Formula; Case; Functional; Result
gaseous In(OEt)3⁺; doublet, cation of: triethoxoindium; ωB97X-D3(BJ); "shortest center-to-ligand In-O distance 1.917 angstrom; longest center-to-ligand In–O distance 2.248 angstrom; smallest angle between two In–O bonds at the same In atom 94 °; maximum O–In–O valence angle 169 °"
gaseous InH(OH)2⁺; doublet, rearranged, cation of: hydridodihydroxoindium; ωB97X-D3(BJ); minimum internuclear distance r_min(In–O) 1.966 angstrom
gaseous In(tfac); tfac: trifluoroacetylacetonato; PBE0-D3(BJ); "min. d(In-O) (central atom–ligand) 2.259 angstrom; r_max(In–O), central atom to ligand 2.265 angstrom; intrinsic atomic orbital charge on the central In 0.54 e; net Bader charge on the In center 0.78 e"
gaseous [In(OiPr)]2; -; PBE0-D3(BJ); "min. d(In-O) (central atom–ligand) 2.215 angstrom; r_max(In–O), central atom to ligand 2.233 angstrom; intrinsic atomic orbital charge on the central In 0.44 e; net Bader charge on the In center 0.72 e; M–M distance, where M is the central atom 3.589 angstrom"